Computed values

Calculations on Mg₂Se₃Sn (Immm) with DFT-PBEsol yield a directional harmonic mean hole mass ⟨1/mh*⟩⁻¹ of 0.205 m_0, a Hill shear modulus of 33.02 GPa, a Young's modulus (Voigt–Reuss–Hill average) of 83.79 GPa, an isotropic Poisson ratio (VRH) of 0.269 and an aggregate compressional wave velocity VP of 4.595 km s⁻¹.
With MS2, we obtain for Lu₂O₇Si₂ (Fd3̄m) (+1% strain along the [110] axis, no transverse cell relaxation) (remark: doubtful) a directional harmonic mean hole mass ⟨1/mh*⟩⁻¹ of 1.333 m_0.
With DFT-PBEsol, we obtain for PbNb2O6 (R3) a directional harmonic mean hole mass ⟨1/mh*⟩⁻¹ of 2.102 m_0.
Calculations on GeMg₂N₄Sn (Pc) (biaxially strained by -1% in the (001) plane) with DFT-PBEsol yield a directional harmonic mean hole mass ⟨1/mh*⟩⁻¹ of 0.502 m_0.
Calculations on Ga₃InS₂Se₂ (P3m1) (biaxially strained by +3% in the (0001) plane) with PBE+D3(BJ) yield a directional harmonic mean hole mass ⟨1/mh*⟩⁻¹ of 0.160 m_0, a strain energy per atom of 13.44 meV atom⁻¹ and an average in-plane stress (tensile positive) of 2.889 GPa.
With DFT-r2SCAN, we obtain for S₃Se₂Zn₅ (Cm) (under uniaxial strain of +3% in the [001] direction) a directional harmonic mean hole mass ⟨1/mh*⟩⁻¹ of 0.361 m_0, a strain energy per atom of 6.474 meV atom⁻¹ and a uniaxial tensile stress (negative in compression) of 3.410 GPa.
Calculations on HfSe₄Zr (P3̄m1) ((0001) plane strained biaxially by +2.25%, remaining dimensions unchanged) with PBE+D3(BJ) (remark: doubtful: the gap is so narrow that the bands may be inverted) yield a directional harmonic mean hole mass ⟨1/mh*⟩⁻¹ of 0.424 m_0.
With DFT-PBEsol, we obtain for α-N₄Si₃ (biaxially strained by +1% in the (112̄0) plane) a directional harmonic mean hole mass ⟨1/mh*⟩⁻¹ of 1.433 m_0, a strain energy per atom of 2.967 meV atom⁻¹ and an average in-plane stress (tensile positive) of 4.472 GPa.
Calculations on InO₃Sc (C2/m) (biaxially strained by +1% in the (010) plane) with DFT-PBE (remark: doubtful) yield a directional harmonic mean hole mass ⟨1/mh*⟩⁻¹ of 2.857 m_0.
Calculations on rock-salt MgSe (Fm-3m) with DFT (LDA) yield a directional harmonic mean hole mass ⟨1/mh*⟩⁻¹ of 0.332 m_0.
Calculations on InAlSb2 (P3m1) with DFT-PBEsol yield a directional harmonic mean hole mass ⟨1/mh*⟩⁻¹ of 0.084 m_0.
With DFT-r2SCAN, we obtain for Ba₃O₆W (R3̄) (remark: doubtful) a directional harmonic mean hole mass ⟨1/mh*⟩⁻¹ of 3.918 m_0.
With DFT-PBE, we obtain for FeLa₂O₆Sc (R3̄) (remark: not the ground state) a directional harmonic mean hole mass ⟨1/mh*⟩⁻¹ of 1.154 m_0 and a largest local magnetic moment (spin contribution) of 3.798 Bohr magnetons.
Calculations on rock-salt RbH (Fm-3m) (+1.5% biaxial strain in the (001) plane) with vdW-DF-cx yield a directional harmonic mean hole mass ⟨1/mh*⟩⁻¹ of 0.934 m_0, a strain energy per atom of 1.098 meV atom⁻¹ and an average in-plane stress (tensile positive) of 0.409 GPa.
With RPBE, we obtain for Li₃Na₃P₂ (P3m1) a directional harmonic mean hole mass ⟨1/mh*⟩⁻¹ of 0.479 m_0.
With DFT-PBE, we obtain for Cd₂SeTe₂Zn (Imm2) (under +2.25% shear between [010] and [001]) a directional harmonic mean hole mass ⟨1/mh*⟩⁻¹ of 0.145 m_0, a strain energy per atom of 0.931 meV atom⁻¹ and a shear stress τ of 0.397 GPa.
With DFT-PBE, we obtain for LuAgS2 (I41/amd) (+1.6% biaxial strain in the (100) plane) a directional harmonic mean hole mass ⟨1/mh*⟩⁻¹ of 0.541 m_0.
With DFT-PBE, we obtain for NaLi2F3 (I4/mmm) (-2% uniaxial strain along [001]) (remark: doubtful) a directional harmonic mean hole mass ⟨1/mh*⟩⁻¹ of 2.362 m_0.
Calculations on GeHfN₈Si₄ (I4̄) with DFT-PBEsol (remark: doubtful) yield a directional harmonic mean hole mass ⟨1/mh*⟩⁻¹ of 2.286 m_0.
With PBE+D3(BJ), we obtain for MgOTe (R3) a directional harmonic mean hole mass ⟨1/mh*⟩⁻¹ of 0.585 m_0.
Calculations on La2PbHfO6 (R-3) (at 8 GPa) with DFT-PBE yield a directional harmonic mean hole mass ⟨1/mh*⟩⁻¹ of 0.876 m_0.
With PBEsol+D3(BJ), we obtain for S₄SeZn₅ (I4̄m2) a directional harmonic mean hole mass ⟨1/mh*⟩⁻¹ of 0.381 m_0.
Calculations on rock salt HNa (under uniaxial strain of -2.4% in the [001] direction) with DFT-PBEsol (remark: doubtful) yield a directional harmonic mean hole mass ⟨1/mh*⟩⁻¹ of 1.395 m_0.
Calculations on KNaNb₂O₆ (R3m) (under +1.2% shear between [0001] and [11̄00]) with DFT-PBEsol (remark: doubtful) yield a directional harmonic mean hole mass ⟨1/mh*⟩⁻¹ of 1.571 m_0.